First-principles data

| Compound | System | Theory | Remark | Segregation energy from substitutional solution in the MoSi2 bulk (negative when the solute is bound) [eV] |
|---|---|---|---|---|
| S on the Mo site at the (114)[1-10] symmetric tilt grain boundary in C11b MoSi2 | substituting on the most compressed Mo site, one solute atom per 0.81 nm² | r²SCAN | not checked against measurements; the solute relaxes over 1 Å off that site | -0.64 |